1. Sn_Ga with added H near the a-HfO2/a-InGa3Zn2O8 interface, depth in a-InGa3Zn2O8 = 1.4 Å, relative to interface 1: DFT-r2SCAN (remark: one site in one model; includes a wider rearrangement of the stack; the passivant doesn't stay bonded at the defect; not checked against measurements) passivation reaction energy at the midgap Fermi level of amorphous InGa3Zn2O8, chemical potential set by H2 molecules (negative if exothermic) -2.47 eV
2. N dangling bond (backed by three Ga) with added H near the interface of SiO2 on the polar faces of GaN, N-face GaN(000-1)/SiO2, interface no. 2, 1.1 Å on the GaN side: DFT-HSE06 (remark: one site in one model; a lower structure may be missing; not checked against measurements) final-minus-initial energy of the passivation reaction, exchanging atoms with molecular H2, at EF = Ev + Eg/2 of GaN -2.73 eV